First-principles data

sixfold-coordinated site on the α-AlF3 (01-12) surface, reaction Al(NH2)3* → Al vacancy + Al(NH2)3(g) at a top Al atom (originally bonded to 6 F), surface unit cell of 1.92 nm² / ωB97M-V//r²SCAN+rVV10 (remark: not checked against measurements) / energy change on desorption of the etch product 6.70 eV